Calculated properties

Task: estimate the ωB97X-D3(BJ) result for the gas-phase ligand exchange Pt(CH3)2(CO)2 + AlCl3 → Pt(CH3)Cl(CO)2 + Al(CH3)Cl2.
Answer: Pt-Cl bond length in the first product (bond formed by the reaction) 2.30 Å, Mayer bond index for the Pt-Cl bond formed in the first product 0.77, charge on Pt in the first product from Hirshfeld population analysis 0.30 e, new Al–C bond length in the second product 1.93 Å, MBO(Al–C) for the new bond in the second product 1.13 and Hirshfeld partial charge q(Al) in the second product 0.56 e